Simulation summary

cadmium aluminum bismuth telluride (CdAlBiTe) in No. 160, (011̄5) face | DFT (r2SCAN) (remark: may be polar) | surface energy 0.46 J/m²
potassium yttrium oxide (KYO₂) in No. 166, (0001) face | DFT (r2SCAN) | surface energy 0.78 J/m²
Mo3Mn3C in Fd-3m, (111) surface | DFT (r2SCAN) | surface energy 2.37 J/m²
niobium molybdenum tin germanide (Nb₃Mo₃SnGe) in No. 146, (101̄4) face | DFT (r2SCAN) | surface energy 2.42 J/m²
bismuth scandium oxide (BiSc₂O₂) in No. 139, (1 0 3) face | DFT (r2SCAN) | surface energy 0.81 J/m²
BaTe₄O₉(1 0 1̄) slab in No. 15 | DFT (r2SCAN) (remark: perhaps lowered by a distortion) | surface energy 0.43 J/m²
ordered MgTe₀.₇₅Se₀.₂₅(1 2 0) slab in No. 31 | r²SCAN+rVV10 | surface energy 0.47 J/m²
lanthanum erbium silicide (LaEr₂Si₄) in No. 71, (1 1 0) face | DFT (r2SCAN) | surface energy 1.11 J/m²
yttrium germanide (YGe₂) in No. 65, (0 6 1) face | DFT (PBEsol) | surface energy 0.87 J/m²
GeSeS(0 1 1) slab in No. 24 | DFT (r2SCAN) | surface energy 0.45 J/m²
strontium niobium oxide (Sr₂NbO₄) in No. 139, (1 0 1) face | DFT (PBEsol) | surface energy 0.86 J/m²
Ca2Ni7P4 in Pmn21, (103) surface, no spin | DFT (r2SCAN) | surface energy 1.33 J/m²
antipolar orthorhombic ZrO₂(0 1 1) slab | r²SCAN+rVV10 | surface energy 1.80 J/m²; vs lab value: ZrO2 (monoclinic, P21/c): mean surface energy = 2.9 J/m² (surface enthalpy, hydrated surface, averaged over facets, calorimetry on nanoparticles)
scandium indium telluride (ScInTe₂) in No. 166, (101̄4) face | DFT (r2SCAN) | surface energy 0.27 J/m²
Y₃GeSe₂(0 1 0) slab in No. 71 | DFT (r2SCAN) | surface energy 0.71 J/m²
Sc₁₂Ni₆In intermetallic in No. 204, (2 1 1) face | DFT (r2SCAN) | surface energy 1.46 J/m²
V6RhCu in Pm-3, (100) surface | DFT (r2SCAN) | surface energy 2.85 J/m²
LN-type ZnSnO₃(112̄0) slab | DFT (PBEsol) | surface energy 1.42 J/m²
YPd₂B₂C(1 0 1) slab in No. 139 | DFT (r2SCAN) | surface energy 1.64 J/m²
RhSbAs(0 0 1) slab in No. 14 | r²SCAN+rVV10 | surface energy 1.34 J/m²
ZnTi6N4 in Cmcm, (001) surface | DFT (r2SCAN) | surface energy 2.18 J/m²
Ba6Bi6O17 in Immm, (010) surface | DFT (r2SCAN) (remark: perhaps lowered by a distortion) | surface energy 0.37 J/m²
TiW₇ intermetallic in No. 123, (1 0 2) face | r²SCAN+rVV10 | surface energy 4.04 J/m²
NiIn₂GeO₆(1 0 1̄) slab in No. 14 | r²SCAN+U | surface energy 1.43 J/m²